Simulation summary

According to r2SCAN+rVV10//rev-vdW-DF2, the reaction Ru(acac)3* → Ru(CH3C(O)CHC(CH2)O)(acac)2* + H* on Ru(0001) precovered with 7.5 H per nm² (1.59 nm² cell, acac: acetylacetonate) (remark: the same calculation in rev-vdW-DF2 missed its lab check on clean surfaces' barriers) has an activation energy from the adsorbed reactant of 0.07 eV and a ΔE_TS relative to the clean surface (gas-phase reference for both) of 0.49 eV.